DFT results

UO2(H2PO2)2·H2O [P21/c] / r²SCAN+rVV10 / average phonon frequency of the U atoms 140 cm-1 / average phonon frequency of the H atoms 1492 cm-1 / average phonon frequency of the P atoms 485 cm-1 / average phonon frequency of the O atoms 436 cm-1
BaMnP2S8 [P-3], at 600 K / r2SCAN meta-GGA / frequency at 50% cumulative lattice thermal conductivity for 100 nm grains 51 cm-1 / frequency at 90% cumulative lattice thermal conductivity for 100 nm grains 220 cm-1
orthorhombic perovskite HoGaO3, calculated at 300 K / r2SCAN meta-GGA / frequency at 50% cumulative lattice thermal conductivity for 100 nm grains 80 cm-1 / frequency at 90% cumulative lattice thermal conductivity for 100 nm grains 294 cm-1
SnSO4 [#62] / r²SCAN+rVV10 / √⟨u_a²⟩ of O at 298 K 0.152 Å / RMS atomic displacement (O, b axis, 298 K) 0.141 Å / r.m.s. amplitude of thermal vibration of O along the c-axis at T = 298 K 0.147 Å
Zr2Se3S3 [#6] / r²SCAN+rVV10 and r²SCAN / effective longitudinal optical phonon frequency 31 meV
cesium zinc phosphide (CsZn4P3) [#123], calculated at 300 K / r2SCAN meta-GGA / median group velocity of heat-carrying phonons along the direction of highest thermal conductivity 1.5 km/s / median τ of heat-carrying phonons along the κ_max direction 7.7 ps
nickel chromium fluoride (NiCrF6) [#148], calculated at 300 K / r²SCAN+U / cubic anharmonic force as a percentage of the harmonic force at classical thermal displacements 18 / Γ_4ph as a percentage of Γ_total for heat-carrying phonons 10 / tunnelling contribution as a percentage of thermal conductivity 4
RbBiSiS4 [#14] / r²SCAN and r²SCAN+rVV10 / ω_LO,max 579 cm-1
calcium scandium oxide (CaSc2O4) [#227] / r2SCAN meta-GGA (remark: without LO-TO splitting) / ω_max(Γ) 637 cm-1
half-Heusler ZrIrAs / r2SCAN meta-GGA / effective longitudinal optical phonon frequency 27 meV
Sr2GeSe4 [#4] / r²SCAN+rVV10 / spontaneous polarisation 12.9 μC cm⁻² / switching energy barrier ΔE (upper limit) 5.7 meV/atom / polar well depth ΔE per atom (upper bound) 5.7 meV/atom / intrinsic coercive field E_c (upper bound) 3.9 MV/cm / nonpolar reference energy per atom above the polar state 5.7 meV/atom
MoPt2 [Immm] / r2SCAN meta-GGA / bandgap calculated with spin–orbit coupling (SOC) 0.00 eV